Simulation summary

Li2MgF4 (space group P4122) | r²SCAN | V/N: 10 Å³/atom
LiPdH₂ (space group P4/mmm) | a learned potential, harmonic, on a structure that the potential relaxed and DFT didn't | minimum optical mode frequency at Γ from a machine-learning force field (MLFF, imaginary modes negative): 201 1/cm | highest Γ-point phonon frequency without LO-TO splitting (machine-learning potential): 1193 1/cm | minimum phonon frequency over cell-doubling q-points with a machine-learned interatomic potential (negative values denote imaginary frequencies): -496 1/cm | imaginary soft-mode frequency from an ML potential (most negative value, 0 if none): -496 1/cm | highest phonon frequency from a machine-learned interatomic potential: 1193 1/cm
NiZnAs (space group F4̄3m) | phonons alone in PBEsol, at 300 K | electron mean free path at 300 K: 7.5 nm
Sr₃BAsO₃ (space group P6₃/mmc) | a learned potential, quasi-harmonic to first order, on a structure that the potential relaxed and DFT didn't | MLIP-predicted c-axis CTE at 300 K: 15.7 ppm/K